[DFT (r2SCAN)] BaPd5Ga2 (Immm): elastic stiffness C11 = 137 GPa, elastic stiffness C12 = 73.8 GPa, elastic stiffness C13 = 71.5 GPa, elastic stiffness C22 = 181 GPa, elastic stiffness C23 = 76.2 GPa, elastic stiffness C33 = 145 GPa
[DFT (r2SCAN)] SrIn5Ga (P4/mmm): electron occupation of the 4p subshell per gallium atom = 2.2, centroid of the occupied Ga 4p PDOS (EF = 0) = -3.98 eV